First-principles data

## Sr$_{2}$YSbO$_{6}$ (space group P2$_{1}$/c, #14), electron carriers
HSE06 + spin-orbit coupling results
maximum power factor divided by relaxation time at 300 K with a Seebeck coefficient magnitude of at least 100 μV/K: 2.7 ×10¹⁰ W/(m K² s)
maximum power factor divided by relaxation time at 600 K with a Seebeck coefficient magnitude of at least 100 μV/K: 19 ×10¹⁰ W/(m K² s)

## TlTmSe$_{2}$ (space group R$\bar{3}$m, #166), p-type conduction
r2SCAN + spin-orbit coupling results
highest power factor normalised by the relaxation time at 300 K: 2.5 ×10¹⁰ W/(m K² s)
highest power factor normalised by the relaxation time at 600 K: 6.8 ×10¹⁰ W/(m K² s)
highest power factor normalised by the relaxation time at 900 K: 12 ×10¹⁰ W/(m K² s)

## AgHg$_{2}$AlS$_{4}$ (space group I$\bar{4}$2m, #121), electron carriers
HSE06 + spin-orbit coupling results
highest power factor normalised by the relaxation time at 300 K: 1.6 ×10¹⁰ W/(m K² s)
highest power factor normalised by the relaxation time at 600 K: 4.5 ×10¹⁰ W/(m K² s)
highest power factor normalised by the relaxation time at 900 K: 8.0 ×10¹⁰ W/(m K² s)

## M-yttrium tantalate (space group C2/c, #15), electron carriers
r2SCAN + spin-orbit coupling results
highest power factor normalised by the relaxation time at 300 K: 15 ×10¹⁰ W/(m K² s)
highest power factor normalised by the relaxation time at 600 K: 30 ×10¹⁰ W/(m K² s)
highest power factor normalised by the relaxation time at 900 K: 36 ×10¹⁰ W/(m K² s)

## NbIrS$_{4}$ (space group Pmn2$_{1}$, #31), electron carriers
HSE06 + spin-orbit coupling results
highest power factor normalised by the relaxation time at 300 K: 14 ×10¹⁰ W/(m K² s)
highest power factor normalised by the relaxation time at 600 K: 28 ×10¹⁰ W/(m K² s)
highest power factor normalised by the relaxation time at 900 K: 41 ×10¹⁰ W/(m K² s)

## NbSe2Cl2 (space group P-1), holes
r2SCAN + spin-orbit coupling results
remark: The undoped crystal's own electrons and holes change the coefficient by 10 μV/K or more up to 10¹⁸ per cm³ at 900 K, and the second set's often at heavier doping and lower temperature too. Those values hang on the gap, and on giving electrons and holes the same relaxation time. r2SCAN usually makes a gap too narrow. HSE06 gives these bands a gap of 1.87 eV
highest power factor normalised by the relaxation time at 300 K: 10 ×10¹⁰ W/(m K² s)
highest power factor normalised by the relaxation time at 600 K: 15 ×10¹⁰ W/(m K² s)
highest power factor normalised by the relaxation time at 900 K: 14 ×10¹⁰ W/(m K² s)

## Cu2HgSnTe3S (space group Cm), electrons
r2SCAN + spin-orbit coupling results
remark: The undoped crystal's own electrons and holes change the coefficient by 10 μV/K or more up to 10¹⁹ per cm³ at 300 K, up to 10¹⁹ at 600 K and up to 10²⁰ at 900 K, and the second set's often at heavier doping and lower temperature too. Those values, of which some even have their sign reversed, hang on the overlap, and on giving electrons and holes the same relaxation time. r2SCAN can close a real gap. HSE06 gives these bands a gap of 0.25 eV
highest power factor normalised by the relaxation time at 300 K: 2.5 ×10¹⁰ W/(m K² s)
highest power factor normalised by the relaxation time at 600 K: 9.1 ×10¹⁰ W/(m K² s)
highest power factor normalised by the relaxation time at 900 K: 17 ×10¹⁰ W/(m K² s)

## RhSnS (space group P2$_{1}$/c, #14), electron carriers
r2SCAN + spin-orbit coupling results
remark: The undoped crystal's own electrons and holes change the coefficient by 10 μV/K or more up to 10¹⁹ per cm³ at 300 K, up to 10²⁰ at 600 K and up to 10²¹ at 900 K, and the second set's often at heavier doping and lower temperature too. Those values, of which some even have their sign reversed, hang on the gap, and on giving electrons and holes the same relaxation time. r2SCAN usually makes a gap too narrow. HSE06 gives these bands a gap of 0.53 eV
maximum power factor divided by relaxation time at 300 K with a Seebeck coefficient magnitude of at least 100 μV/K: 14 ×10¹⁰ W/(m K² s)